DFT results

| crystal | symmetry | theory | zz component of the Ta electric-field-gradient tensor in its principal axis system [×10²¹ V/m²] | tantalum electric field gradient (EFG) asymmetry parameter | magnitude of the Ta quadrupole coupling constant [MHz] | highest zero-field quadrupole resonance frequency of the Ta nuclei [MHz] | zz component of the Te electric-field-gradient tensor in its principal axis system [×10²¹ V/m²] | tellurium electric field gradient (EFG) asymmetry parameter |
|---|---|---|---|---|---|---|---|---|
| orthorhombic Cu3TaTe2Se2 | Cmm2, #35 | r²SCAN+rVV10 | 3.58 | 0.52 | 274 | 57.2 | -9.23 | 0.11 |